First-principles data

compound & symmetry & case & method & remark & result \\
\hline
V5RhAl2 & P-4m2 & - & MACE-MPA-0 (machine-learned potential) & - & min. optical phonon freq. at Γ (imag. as negative) 106.8 1/cm \\
In$_{2}$PbGeTe$_{2}$ & Cm, #8 & - & optPBE-vdW & - & formation energy referenced to the R-3m phases of InGeTe and InPbTe -0.350 meV atom⁻¹ \\
Se$_{5}$S$_{3}$ & P1, #1 & at a pressure of 2 GPa & PET-OMAD-S+D3(BJ) (machine-learned potential) & - & min. optical phonon freq. at Γ (imag. as negative) 44.63 1/cm \\
CaCdSi$_{2}$N$_{4}$ & I-4, #82 & lattice parameters set to CaZnSi$_{2}$N$_{4}$ values & r²SCAN+D4 & without LO-TO splitting & highest phonon wavenumber at q = 0 (without LO–TO splitting) 1001 1/cm \\
ScPtNiSn & F-43m, #216 & - & HSE06 & - & formation energy from the elements -0.86 eV per atom \\
Cd$_{4}$GeS$_{5}$ & I4/mmm, #139 & - & r2SCAN & - & density ρ 5.621 g/cm³; ⟨d$_{NN}$⟩ 2.717 Å; lattice parameter along the a axis 3.846 Å; unit-cell parameter c 27.26 Å; mean distance between the germanium site and the 6 closest atoms 2.718 Å \\
LaIrCu & P-6m2, #187 & - & rSCAN & - & average DOS within approximately ±0.2 eV of the Fermi level 0.657 states/eV per atom; Fermi-surface average of v$_{F}$ 3.571 10⁵ m/s \\
In$_{5}$GaAs$_{3}$Sb$_{3}$ & P3m1, #156 & - & LDA & - & theoretical band gap E$_{g}$ 0.00 eV \\
ZrTiMoCu & F-43m, #216 & - & EAM (force field) & - & longitudinal wave velocity of the polycrystalline aggregate 5.120 km/s; transverse elastic wave velocity in the polycrystal 2.521 km/s; elastic Debye temperature θ$_{D}$ 329.6 K \\
SrPbMgO$_{2}$ICl & Cm, #8 & lattice parameters set to SrPbCdO$_{2}$ICl values & HSE06 & - & ⟨d$_{NN}$⟩ 2.368 Å; mean distance between the magnesium site and the 2 closest atoms 1.953 Å \\
Ag$_{4}$Al$_{3}$ & Immm, #71 & (001) biaxial strain, ε = +2% & BEEF-vdW & - & volume 17.7 Å^3/atom \\
NbV$_{2}$Al & I4/mmm, #139 & - & HSE06 & - & volume 15.0 Å^3/atom \\